NbRuSi (space group P-6m2), +3% biaxial strain in the (10-10) plane
functional: PBEsol
average volume per atom: 15.1 Å3/atom

Zr2TiRh (space group P4/mmm)
functional: LDA
average volume per atom: 17.7 Å3/atom